Calculated properties

PBEsol run on OH-terminated α-cristobalite SiO₂(101) with 4.9 single Si-OH groups per nm², band of the C-H stretch of CH2 bonded to two C (the lower in wavenumber of 2 such; one mode per cell) at the reacting site after the step Ru(chd)(CO)3 → Ru(chd)(CO)2* + CO (chd = 1,3-cyclohexadiene), in-plane cell area of 1.6 nm² (remark: such values missed their lab check in r2SCAN+rVV10; the product may have lower forms) finished: harmonic vibrational frequency = 2925 cm^-1